Simulation summary

1. orthorhombic Sn5ZnO6 in #25, two-dimensional structure, layer number N = 1: PBE0@PBE (remark: doubtful) valence band maximum below the vacuum level 6.1 eV
2. tetragonal LaNO4 in #141, (110)-oriented surface, 7.5 Å thin film: GGA-PBE valence band maximum below the vacuum level 6.1 eV
3. CdI2-type MnI2, two-dimensional structure, N = 3 layers: rev-vdW-DF2 (remark: not the ground state) valence band maximum below the vacuum level 5.5 eV
4. CdSnCl4, sheet: GGA-PBE valence band maximum below the vacuum level 6.8 eV